First-principles data

Compound; Space group; System; Theory; Remark; Impurity–vacancy binding energy (positive if attractive) [eV]
nickel monoaluminide (NiAl); Pm-3m, No. 221; Pt diffusion by exchange with a vacancy, substitutional on the Ni site, paired with V_Ni; optB86b-vdW on r2SCAN geometries; not checked against measurements; 0.10